First-principles data

crystal, system, functional, remark, result
a-InGaZnO₄ (cooling rate 3 K/ps), nearest metal to an H on metal at interstitial H (charge -1), HSE06 ΔSCF on r²SCAN geometries, not checked against measurements; a learned potential made the glass; most sites include a lasting rearrangement of the glass; most sites probably have a lower form, 1σ scatter in ΔEB(In 3d) over 8 sites where the atom is In 0.32 eV
amorphous oxide with a metal composition of In:Ga:Zn = 4:1:1, metal with a share of the trapped electrons at interstitial H (charge -1; with two electrons trapped on metals), HSE06 ΔSCF on r²SCAN geometries, not checked against measurements; a learned potential made the glass; some sites may ionize in a larger cell; some sites aren't minima in HSE06; most sites include a lasting rearrangement of the glass; most sites are probably less stable than at charge +1, 1σ scatter in ΔEB(In 3d) over 46 sites where the atom is In 0.37 eV